Simulation summary

A (100) slab of orthorhombic Si<sub>3</sub>GeSn<sub>2</sub> (No. 44) (8.2 Å film, hydrogen-capped) was studied in PBEsol, where its nucleus-to-nucleus film thickness excluding hydrogen atoms equals 6.286 Å and its d<sub>min</sub> (non-H atoms only) equals 2.342 Å.

The (10-10) surface of 2H-SiC (P63mc) (13.3 Å film, hydrogen-capped) was studied in PBEsol, where its nucleus-to-nucleus film thickness excluding hydrogen atoms equals 11.50 Å and its d<sub>min</sub> (non-H atoms only) equals 1.872 Å.